Simulation summary

With r2SCAN + T-matrix and Boltzmann transport, we obtain for interstitial C in zinc-blende GeSi (space group F-43m) (ordered model, charge +1, 1 unpaired electron, no free-carrier scattering) (remark: this method missed its lab check on dopants that give free carriers; leaves out scattering by the defect's spin or reorientation; the real, disordered material conducts heat much less well) a lattice heat conductivity for 1 × 10¹⁷ defects per cubic centimetre at room temperature of 127 W/m-K, a κ_lat(300 K) at a defect concentration of 1×10¹⁸ cm⁻³ of 121 W/m-K, a κ_L at room temperature with 1 × 10¹⁹ defects/cm³ of 92.6 W/m-K, a lattice thermal conductivity at room temperature for a defect concentration of 1 × 10²⁰ cm⁻³ of 45.8 W/m-K and a phonon thermal conductivity at room temperature and a defect density of 1 × 10²¹ cm⁻³ of 17.0 W/m-K. With HSE06 (partly with r2SCAN force constants) + T-matrix and Boltzmann transport, we obtain for Zr on In's site in wurtzite InN (space group P63mc) (charge +1, no free-carrier scattering, 1e20 defects/cm³, averaged over directions) (remark: the same calculation in r2SCAN missed its lab check on dopants that give free carriers; the defect's scattering is probably a little low) a k_L (T = 300 K, boundary scattering length 20 nm) of 11.5 W/m-K, a k_L (T = 300 K, boundary scattering length 100 nm) of 28.3 W/m-K and a k_L (T = 300 K, boundary scattering length 1000 nm) of 58.5 W/m-K. With HSE06 (partly with r2SCAN force constants) + T-matrix and Boltzmann transport, we obtain for Ce_Ga in gallium(III) nitride (+1 charge state, 1 × 10²⁰ defects per cm³, excluding scattering by free carriers, isotropic average) (remark: the same calculation in r2SCAN missed its lab check on dopants that give free carriers; the defect's scattering is probably a little low) a k_L (T = 300 K, boundary scattering length 20 nm) of 16.4 W/m-K, a k_L (T = 300 K, boundary scattering length 100 nm) of 34.4 W/m-K and a k_L (T = 300 K, boundary scattering length 1000 nm) of 56.9 W/m-K. Calculations on interstitial Fe in α-Al2O3 (space group R-3c) (neutral, 2 unpaired electrons, 1e20 defects/cm³) with r2SCAN + T-matrix and Boltzmann transport (remark: this method missed its lab check; leaves out scattering by the defect's spin or reorientation; may not be converged in the phonon mesh) yield a lattice thermal conductivity perpendicular to the c axis at room temperature of 25.2 W/m-K and a lattice contribution to the thermal conductivity in the c direction at room temperature of 27.7 W/m-K. With HSE06 (partly with r2SCAN force constants) + T-matrix and Boltzmann transport, we obtain for Nb on Ge's site in diamond-cubic Ge (space group Fd-3m) (neutral, 1 unpaired electron, Nb relaxed off the site, like an interstitial beside a vacancy, 1e20 defects/cm³) (remark: the same calculation in r2SCAN missed its lab check; leaves out scattering by the defect's spin or reorientation; rough, as its electronic state depends on the k-points) a k_L (T = 300 K, boundary scattering length 20 nm) of 5.16 W/m-K, a k_L (T = 300 K, boundary scattering length 100 nm) of 8.45 W/m-K and a k_L (T = 300 K, boundary scattering length 1000 nm) of 14.2 W/m-K. Calculations on Cr_C in 3C-carborundum (charge state +2, 2 unpaired electrons, off-site Cr resembling a vacancy-interstitial pair, free-carrier scattering neglected, defect concentration 1 × 10²⁰ cm⁻³) with PBEsol (partly with r2SCAN force constants) + T-matrix and Boltzmann transport (remark: the same calculation in r2SCAN missed its lab check on dopants that give free carriers; leaves out scattering by the defect's spin or reorientation; may not be converged in the phonon mesh; from a small supercell, whose images affect the defect strongly; the force constants are rough; sensitive to a small gap between the defect's levels) yield a κ_L (300 K, defect mass perturbation only) of 270 W/m-K. With r2SCAN + T-matrix and Boltzmann transport, we obtain for I on Si's site in diamond cubic Si (space group Fd-3m) (charge +2, 1 unpaired electron, no free-carrier scattering, 1e20 defects/cm³) (remark: this method missed its lab check on dopants that give free carriers; leaves out scattering by the defect's spin or reorientation) a k_L (T = 300 K, boundary scattering length 20 nm) of 12.5 W/m-K, a k_L (T = 300 K, boundary scattering length 100 nm) of 21.7 W/m-K and a k_L (T = 300 K, boundary scattering length 1000 nm) of 29.9 W/m-K. Calculations on As_Zn in zinc telluride (q = +1, without phonon-carrier scattering) with PBEsol (partly with r2SCAN force constants) + T-matrix and Boltzmann transport (remark: the same calculation in r2SCAN missed its lab check on dopants that give free carriers; the defect's scattering is probably a little low; from a small supercell, whose images affect the defect strongly) yield a lattice heat conductivity for 1 × 10¹⁷ defects per cubic centimetre at room temperature of 21.5 W/m-K, a κ_lat(300 K) at a defect concentration of 1×10¹⁸ cm⁻³ of 20.8 W/m-K, a κ_L at room temperature with 1 × 10¹⁹ defects/cm³ of 16.6 W/m-K, a lattice thermal conductivity at room temperature for a defect concentration of 1 × 10²⁰ cm⁻³ of 9.09 W/m-K and a phonon thermal conductivity at room temperature and a defect density of 1 × 10²¹ cm⁻³ of 3.81 W/m-K. With r2SCAN + T-matrix and Boltzmann transport, we obtain for Bᵢ in indium(III) arsenide (q = +1, n_def = 1 × 10²⁰ cm⁻³, no scattering by free carriers) (remark: this method missed its lab check on dopants that give free carriers; the defect's scattering is probably a little low; the host's gap nearly or wholly closes in this functional) a phonon thermal conductivity at room temperature including only the defect's force-constant perturbation and not its mass of 10.4 W/m-K. Calculations on Rh_Si in beta-trisilicon tetranitride (q = +1, w/o free-carrier scattering, directional avg.) with r2SCAN + T-matrix and Boltzmann transport (remark: this method missed its lab check on dopants that give free carriers; the defect's scattering is probably a little low; may not be converged in the phonon mesh; this method makes the pure crystal's conductivity far too high) yield a lattice heat conductivity for 1 × 10¹⁷ defects per cubic centimetre at room temperature of 203 W/m-K, a κ_lat(300 K) at a defect concentration of 1×10¹⁸ cm⁻³ of 192 W/m-K, a κ_L at room temperature with 1 × 10¹⁹ defects/cm³ of 142 W/m-K and a lattice thermal conductivity at room temperature for a defect concentration of 1 × 10²⁰ cm⁻³ of 62.8 W/m-K. Calculations on Sc_In in bixbyite indium sesquioxide (space group Ia3̄) (indium site of C2 point symmetry, charge q = +2, scattering from mobile carriers omitted, [defect] = 1 × 10²⁶ m⁻³) with r2SCAN + T-matrix and Boltzmann transport (remark: this method missed its lab check on dopants that give free carriers; the defect's scattering is probably a little low) yield a LTC at room temperature with the defect modelled solely by changes in interatomic force constants of 11.8 W/m-K. Calculations on Ir_Ga in gallium(III) arsenide (charge-neutral) with PBEsol (partly with r2SCAN force constants) + T-matrix and Boltzmann transport (remark: the same calculation in r2SCAN missed its lab check; rough, as its electronic state depends on the k-points; the force constants are rough; sensitive to a small gap between the defect's levels) yield a lattice heat conductivity for 1 × 10¹⁷ defects per cubic centimetre at room temperature of 35.7 W/m-K, a κ_lat(300 K) at a defect concentration of 1×10¹⁸ cm⁻³ of 34.1 W/m-K, a κ_L at room temperature with 1 × 10¹⁹ defects/cm³ of 26.7 W/m-K, a lattice thermal conductivity at room temperature for a defect concentration of 1 × 10²⁰ cm⁻³ of 13.5 W/m-K and a phonon thermal conductivity at room temperature and a defect density of 1 × 10²¹ cm⁻³ of 4.30 W/m-K. With r2SCAN + T-matrix and Boltzmann transport, we obtain for Pb_Zn in IGZO (space group R3m) (ordered approximant, net defect charge +2 e, 1×10²⁶ defects/m³, e-ph scattering omitted) (remark: this method missed its lab check on dopants that give free carriers; the defect's scattering is probably a little low; the real, disordered material conducts heat much less well) a lattice thermal conductivity perpendicular to the c axis at room temperature of 18.2 W/m-K and a lattice contribution to the thermal conductivity in the c direction at room temperature of 12.8 W/m-K. Calculations on K on Zn's site in wurtzite ZnO (space group P63mc) (charge -1, no free-carrier scattering, 1e20 defects/cm³, averaged over directions) with r2SCAN + T-matrix and Boltzmann transport (remark: this method missed its lab check on dopants that give free carriers) yield a κ_L (300 K, defect mass perturbation only) of 46.0 W/m-K. With r2SCAN + T-matrix and Boltzmann transport, we obtain for Mn on Ga's site in zinc-blende GaSb (space group F-43m) (charge -1, 5 unpaired electrons, no free-carrier scattering, 1e20 defects/cm³) (remark: this method missed its lab check on dopants that give free carriers; leaves out scattering by the defect's spin or reorientation) a κ_L (300 K, defect mass perturbation only) of 35.7 W/m-K. Calculations on Ptᵢ in aluminium nitride (uncharged defects at 1E20/cm3, mean over crystal directions) with r2SCAN + T-matrix and Boltzmann transport (remark: this method missed its lab check) yield a phonon thermal conductivity at room temperature including only the defect's force-constant perturbation and not its mass of 143 W/m-K. Calculations on Ni on Hf's site in monoclinic HfO2 (space group P21/c) (charge -2, 2 unpaired electrons, no free-carrier scattering, 1e20 defects/cm³, axes a < b < c) with PBEsol (partly with r2SCAN force constants) + T-matrix and Boltzmann transport (remark: the same calculation in r2SCAN missed its lab check on dopants that give free carriers; the defect's scattering is probably a little low; leaves out scattering by the defect's spin or reorientation; the host's anharmonic force constants fit less well than usual) yield a κ_L along a at room temperature of 10.6 W/m-K, a b-axis lattice thermal conductivity κ_lat at room temperature of 12.2 W/m-K and a lattice thermal conductivity perpendicular to the ab plane at room temperature of 9.32 W/m-K. With HSE06 (partly with r2SCAN force constants) + T-matrix and Boltzmann transport, we obtain for Cr_Ga in gallium(III) phosphide (-1 charge state with 4 unpaired e⁻, excluding scattering by free carriers) (remark: the same calculation in r2SCAN missed its lab check on dopants that give free carriers; the defect's scattering is probably a little low; leaves out scattering by the defect's spin or reorientation; rough, as its electronic state depends on the k-points) a lattice heat conductivity for 1 × 10¹⁷ defects per cubic centimetre at room temperature of 112 W/m-K, a κ_lat(300 K) at a defect concentration of 1×10¹⁸ cm⁻³ of 99.4 W/m-K, a κ_L at room temperature with 1 × 10¹⁹ defects/cm³ of 64.4 W/m-K, a lattice thermal conductivity at room temperature for a defect concentration of 1 × 10²⁰ cm⁻³ of 29.6 W/m-K and a phonon thermal conductivity at room temperature and a defect density of 1 × 10²¹ cm⁻³ of 11.1 W/m-K. Calculations on Rh_Ga in monoclinic gallia (Ga(oct) site, charge state 0, [defect] = 1 × 10²⁰ cm⁻³, axes labelled so that b < c < a) with r2SCAN + T-matrix and Boltzmann transport (remark: this method missed its lab check) yield a κ_L along a at room temperature of 13.9 W/m-K, a b-axis lattice thermal conductivity κ_lat at room temperature of 22.4 W/m-K and a lattice thermal conductivity perpendicular to the ab plane at room temperature of 17.9 W/m-K. With HSE06 (partly with r2SCAN force constants) + T-matrix and Boltzmann transport, we obtain for Cr_B in zinc-blende boron monophosphide (space group F4̄3m) (q = -1, n_def = 1 × 10²⁰ cm⁻³, no scattering by free carriers) (remark: the same calculation in r2SCAN missed its lab check on dopants that give free carriers; from a small supercell, whose images affect the defect strongly) a κ_L (300 K, defect mass perturbation only) of 233 W/m-K and a LTC at room temperature with the defect modelled solely by changes in interatomic force constants of 242 W/m-K. Calculations on Na_B in zinc-blende boron monoarsenide (1×10²⁰ cm⁻³ defects in the -2 charge state, Na displaced on relaxation into an interstitial–vacancy-like pair, without phonon–carrier scattering) with HSE06 (partly with r2SCAN force constants) + T-matrix and Boltzmann transport (remark: the same calculation in r2SCAN missed its lab check on dopants that give free carriers; from a small supercell, whose images affect the defect strongly; rough, as a distortion around the defect is nearly unstable) yield a k_L (T = 300 K, boundary scattering length 20 nm) of 15.4 W/m-K, a k_L (T = 300 K, boundary scattering length 100 nm) of 31.5 W/m-K and a k_L (T = 300 K, boundary scattering length 1000 nm) of 48.4 W/m-K. Calculations on Feᵢ in c-boron nitride (-1 charge state with 1 unpaired e⁻, excluding scattering by free carriers) with PBEsol (partly with r2SCAN force constants) + T-matrix and Boltzmann transport (remark: the same calculation in r2SCAN missed its lab check on dopants that give free carriers; the defect's scattering is probably a little low; leaves out scattering by the defect's spin or reorientation; may not be converged in the phonon mesh; rough, as it's largely extrapolated to long waves; from a small supercell, whose images affect the defect strongly; sensitive to a small gap between the defect's levels) yield a phonon thermal conductivity at room temperature and a defect density of 1 × 10²¹ cm⁻³ of 57.2 W/m-K. Calculations on Fᵢ in aluminium arsenide (q = -1, without phonon-carrier scattering) with PBEsol (partly with r2SCAN force constants) + T-matrix and Boltzmann transport (remark: the same calculation in r2SCAN missed its lab check on dopants that give free carriers; the defect's scattering is probably a little low) yield a lattice heat conductivity for 1 × 10¹⁷ defects per cubic centimetre at room temperature of 70.4 W/m-K, a κ_lat(300 K) at a defect concentration of 1×10¹⁸ cm⁻³ of 69.3 W/m-K, a κ_L at room temperature with 1 × 10¹⁹ defects/cm³ of 60.9 W/m-K, a lattice thermal conductivity at room temperature for a defect concentration of 1 × 10²⁰ cm⁻³ of 34.7 W/m-K and a phonon thermal conductivity at room temperature and a defect density of 1 × 10²¹ cm⁻³ of 13.5 W/m-K. Calculations on C on Se's site in zinc-blende ZnSe (space group F-43m) (charge -2, no free-carrier scattering, 1e20 defects/cm³) with PBEsol (partly with r2SCAN force constants) + T-matrix and Boltzmann transport (remark: the same calculation in r2SCAN missed its lab check on dopants that give free carriers; the defect's scattering is probably a little low) yield a LTC at room temperature with the defect modelled solely by changes in interatomic force constants of 14.8 W/m-K.